DFT results

Task: estimate the r2SCAN on HSE06 geometries result for a P(Si)-Ti(Si) pair in beta-silicon nitride (P6_3/m) (q = -2, S = 1/2, approximately C1 symmetry).
Answer: total nitrogen spin population 0.11 electrons, total phosphorus spin population 0.01 electrons, total silicon spin population 0.08 electrons and total titanium spin population 0.80 electrons

Task: estimate the DD-PBE0 on HSE06 geometries result for a N(O)-Na(i) pair in low quartz (silicon dioxide) (q = -1, S = 1/2, approximately C1 symmetry) (remark: this charge is never the stable one).
Answer: total nitrogen spin population 0.00 electrons, total sodium spin population 0.13 electrons, total oxygen spin population 0.39 electrons and total silicon spin population 0.48 electrons